Computed values

- HfO2 in the tetragonal P42/nmc structure with In replacing 6.25% of the cations, charge-balanced by vacancies on 1.56% of the O sites, coherent with the (001) plane of the polar phase at 0% biaxial strain, in its own most stable orientation, one SQS supercell (Hf30In2O63): r²SCAN+rVV10 (remark: the tetragonal cell is distorted, and is tetragonal only on average) crystal density 10.246 g/cm^3, effective polar phonon frequency ω_eff 245 cm-1
- gaseous TaCl5, name: tantalum pentachloride: binary-encounter-Bethe (BEB) theory on Hartree-Fock orbitals with an ωB97M-V threshold (remark: not checked against measurements; Hartree-Fock's electronic state may differ from DFT's) 100 eV total electron ionisation (EI) cross-section 17.6 Å², 200 eV total electron ionisation (EI) cross-section 13.8 Å², 500 eV total electron ionisation (EI) cross-section 8.02 Å², 1000 eV total electron ionisation (EI) cross-section 4.83 Å²
- an isolated pair of neutral Y and Lu atoms, lowest electronic state found, head-on collision, by centre-of-mass energy: scalar-relativistic PBE0 (remark: not checked against measurements) minimum interatomic separation R_min in a collision at 1 eV 2.163 Å, minimum interatomic separation R_min in a collision at 3 eV 1.977 Å, minimum interatomic separation R_min in a collision at 10 eV 1.727 Å, minimum interatomic separation R_min in a collision at 30 eV 1.463 Å, minimum interatomic separation R_min in a collision at 100 eV 1.176 Å, minimum interatomic separation R_min in a collision at 300 eV 0.931 Å
- MgO [Fm-3m], F on O's site next to a vacancy of Mg, charge -1, atom: O with 5 Mg at 1.98 to 2.05 Å, 2.2 Å from the defect: PBEsol ΔSCF on r²SCAN geometries (remark: such values missed their lab check) O 1s core-level shift relative to the perfect crystal -1.11 eV
- the gas-phase dissociation Rh(NMe2)⁻ → Rh + NMe2⁻: ωB97M-V//ωB97X-D3(BJ) (remark: not checked against measurements; spin-contaminated; a ground state's spin is unsure; an atom's spin-orbit lowering may be too small) ΔE_diss(0 K) 2.45 eV
- α-cristobalite SiO2(101) with 4.9 single silanols per nm², etch step (*O)3Si(SH) + HCl(g) → (*O)2SiCl(SH) + *OH (HCl breaking the Si-O back bond), 1.63 nm² cell: r²SCAN+rVV10 (remark: this method missed its lab check on barriers) activation energy from the adsorbed state 1.72 eV, TS energy relative to isolated reactants 1.31 eV, reverse barrier height 0.39 eV
- Rh2CaP2 [I4/mmm], r2SCAN-relaxed structure: PBEsol + Boltzmann transport with a constant mean free path (remark: the same calculation in r2SCAN missed its lab check; so anisotropic that a polycrystal's value can lie far from the mean) weak-field ordinary Hall coefficient at 295 K with the magnetic field along the a axis 0.910 ×10⁻¹⁰ m³/C, weak-field ordinary Hall constant at 295 K for a c-axis field (positive if hole-like) 2.23 ×10⁻¹⁰ m³/C, ordinary Hall effect (OHE) coefficient averaged over orientations at 295 K (weak field, negative for electrons) 1.35 ×10⁻¹⁰ m³/C
- sapphire (Al2O3), chromium substituting for aluminum: r²SCAN with HSE06 band edges (remark: less sure for a partly filled d or f shell; an unsure finite-size correction; the carriers may be the host's own; a charge may not be stable; the host's gap may be too narrow; this method missed its lab check) (2+/3+) defect level above the top of the valence band 0.35 eV, (2+/3+) defect level below the bottom of the conduction band 7.75 eV
- Si, substitutional gallium next to a carbon interstitial defect, charge 0, spin 1/2, about C2v symmetry, nucleus: Ga with 1 C at 1.92 Å and 2 Si at 2.32 Å, part of the defect, 1.92 Å from the atom with the most spin: DD-PBE0 on HSE06 geometries local spin population from Voronoi analysis 0.001 electrons
- W (110), bare, reaction [C2H3O2]* + HfCp(OMe)3 → OMe* + [C2H3O2]Hf(C5H5)(OMe)2* (HfCp(OMe)3 = (cyclopentadienyl)trimethoxohafnium) at a full inhibitor layer of acetic acid (bound by AcOH → C2H3O2* + ½ H2; 7.4 per nm²), in-plane cell area 1.48 nm², pressure of the gas 10 Pa: transition-state theory on rev-vdW-DF2//r²SCAN+rVV10 (remark: not checked against measurements; from a constrained structure, not a true saddle; the final products' energy is unknown; with estimated vibrations) common logarithm of the net per-site reaction rate in s⁻¹ at 150 °C, competition from other reactions ignored -65.4, common logarithm of the net per-site reaction rate in s⁻¹ at 250 °C, competition from other reactions ignored -54.3, common logarithm of the net per-site reaction rate in s⁻¹ at 350 °C, competition from other reactions ignored -46.8
- Mo interstitial defect inside an unsupported 2H-MoS2 monolayer with 2% in-plane biaxial compressive strain: HSE06 hybrid DFT stable charge state at midgap Fermi level 0.00 e, stable charge state, max. 1 e, lowest stable charge state -1 e
- Rh [Fm-3m], substitutional calcium: r2SCAN meta-GGA defect relaxation volume (216-site supercell) 7.9 Å3, shortest defect–Rh distance 2.76 Å, Bader charge of the Ca defect atom 1.20 e